First-principles data

When a (0 0 1)-oriented surface of Ag₂ZnF₅ (Cmcm) (5.3 Å thin film) is calculated with DFT-PBEsol, the γ_surf is 0.3 J/m².
When BaSbAs (P21/m) is calculated with DFT-r2SCAN, the formation enthalpy is -1.0 eV per atom.
We ran DFT-PBEsol on Ge(Al) in AlTiNbO₆ (Cc) (1-in-4 replacement) and found that its substitution energy is 4.1 eV.
When Ta₄W₅ (P-3m1) is calculated with DFT-r2SCAN, the V/N is 17 Å³ per atom.
When a (0 0 1)-oriented surface of RhPtPd₄ (C2/m) (12.6 Å thin film) is calculated with HSE12, the calculated E_gap is 0.0 eV.
We ran DFT-r2SCAN on Cu(Nb) in A15 Nb₃In (1-in-24 replacement) and found that its a-axis length is 5.293 angstrom, its average of the 14 shortest interatomic distances from the doping site is 3.082 angstrom and its relative change in volume per atom is -0.762 %.
When Pb(Sb) (3-fold site) in InSb₂Se₃ (P-3m1) (1-in-12 replacement) is calculated with optPBE-vdW, the substitution energy is 0.4 eV.
When a (1 1 0)-oriented surface of YScZnIn (F-43m) (7.5 Å thin film) is calculated with r2SCAN+rVV10, the γ_surf is 1.3 J/m².
When Al(La) (q = 0) in La₂Pd₄Al₃Si (P-4m2) (30-atom supercell, elemental reference states) is calculated with MACE-MPA-0 (machine-learned potential), the energy of formation is 2.8 eV.
We ran DFT-r2SCAN on In₂PSb (P2₁/m) and found that its shortest nearest-neighbor distance is 2.697 angstrom.
We ran DFT-r2SCAN on Va(Zr) (q = 0) (12-fold site) in Zr₄O (Pm-3m) (40-site supercell) and found that its mean outward relaxation of the nearest neighbours around the defect is 0.035 angstrom and its displacement d_max of the most displaced host atom is 0.046 angstrom.
We ran MACE-MPA-0 (machine-learned potential) on CoIrPd6Zn8 (I4/mmm) (remark: doubtful: it relaxed to a cell whose proportions differ from the given one's by over 8%) and found that its VRH shear modulus G is 30.64 GPa, its Hill-averaged Young's modulus is 85.33 GPa, its Γ-point frequency of the computational cell's topmost phonon branch is 205.0 cm⁻¹, its ν (Hill average) is 0.393, its longitudinal sound speed in the polycrystalline material is 4.087 km s⁻¹ and its transverse acoustic velocity vT in polycrystalline form is 1.718 km s⁻¹.
We ran DFT-r2SCAN on Cs₂TeO₂F₄ (C2/m) and found that its a-axis length is 10.97 angstrom, its length of lattice vector b is 6.293 angstrom and its unit-cell edge length c is 5.062 angstrom.
When Yb₂PdIr₃ (R-3m) is calculated with SevenNet-l3i5 (machine-learned potential), the elastic-constant Debye temperature TD is 230.6 K.
When SrCaYO₃ (C2/m) is calculated with r2SCAN-L, the D(E) averaged from about 0.4 eV below to about 0.4 eV above EF is 0.206 states/eV per atom.
When Va(Se) (q = 0) (site 1 of 2) in InBiSe₂ (R3m) (28-atom supercell, elemental reference states) is calculated with WC (remark: doubtful: it includes the strain energy of another functional's geometry), the energy of formation is 2.0 eV.
We ran DFT-r2SCAN on Ge(Nb) (q = 0) in ZrNbCGe (P-3m1) (32-site supercell) and found that its D(E) averaged from about 0.4 eV below to about 0.4 eV above EF is 0.380 states/eV per atom.
We ran DFT-PBEsol on Mg3Au2In (P4/mmm) and found that its formation enthalpy is -0.4 eV per atom.
When YWN₃ (C2/m) is calculated with DFT-HSE06, the shortest nearest-neighbor distance is 1.798 angstrom.
When IrRh₃P₈ (P1) is calculated with GW (G0W0 from r2SCAN), the threshold energy for strong absorption (10 per micrometer) is 1.859 eV, the reflectance R at λ = 589 nm is 43.85 %, the index of refraction n for 589 nm light is 4.788, the imaginary refractive index (589 nm) is 0.780, the index of refraction n for 193 nm light is 1.985 and the imaginary refractive index (193 nm) is 2.535.
When a (1 0 0)-oriented surface of Ti₅Si (Cmmm) (5.9 Å thin film) is calculated with vdW-DF-cx (remark: doubtful: it includes the strain energy of another functional's geometry), the γ_surf is 2.1 J/m².
When a (1 1 0)-oriented surface of Zr₄NiZn₃ (P4/mmm) (9.2 Å thin film) is calculated with DFT-PBEsol, the work function φ is 4.0 eV.
We ran DFT-HSE06 on a (10-10)-oriented surface of SrSn₂Se₃ (P-3m1) (11.1 Å thin film) and found that its ionization energy is 5.1 eV.
We ran DFT-PBEsol on a neutral Ca-on-Al antisite (site 1 of 5) in Ca2AgAl7 (P4mm) (40-atom cell, from the pure elements) and found that its energy of formation is 1.9 eV.
We ran DFT-HSE06 on Zr₃TiN₄ (I4/mmm) and found that its D(E) averaged from about 0.4 eV below to about 0.4 eV above EF is 0.313 states/eV per atom.
When Mo(Ti) in Ti₃IrPdIn₃ (P-6) (1-in-9 replacement) is calculated with PET-OMat-S (machine-learned potential), the substitution energy is 1.5 eV.
We ran r2SCAN+SOC on the (100) surface of Nb2IrSi2 (P4/mbm) (6.1 Å film) and found that its D(E) averaged from about 0.2 eV below to about 0.2 eV above EF is 0.572 states/eV per atom.
We ran PET-OMat-S (machine-learned potential) on a (1 1 0)-oriented surface of ScInMnSe₃ (Cmcm) (7.4 Å thin film) (remark: not the ground state) and found that its γ_surf is 0.4 J/m².
When SrAuAl (Pnma) is calculated with DFT-r2SCAN, the a-axis length is 7.636 angstrom, the length of lattice vector b is 4.703 angstrom, the unit-cell edge length c is 7.876 angstrom, the mass density is 7.316 g cm⁻³, the average distance from each atom to its closest neighbor is 2.840 angstrom and the average distance from Sr to its 16 nearest neighbors is 3.497 angstrom.
We ran GAM on a (0 0 1)-oriented surface of PtBiSb (P2₁3) (6.6 Å thin film) and found that its D(E) averaged from about 0.2 eV below to about 0.2 eV above EF is 0.371 states/eV per atom.
We ran DFT-HSE06 on Cl(Se) in BaAg₂SiSe₂Te₂ (Fmm2) (1-in-8 replacement) and found that its calculated widest gap in the density of states around EF is 0.944 eV and its calculated electronic gap between occupied and empty levels is 0.000 eV.
We ran HISS on a (1 0 0)-oriented surface of K₅H₄F (Immm) (7.8 Å thin film) (remark: doubtful: it includes the strain energy of another functional's geometry) and found that its γ_surf is 0.3 J/m².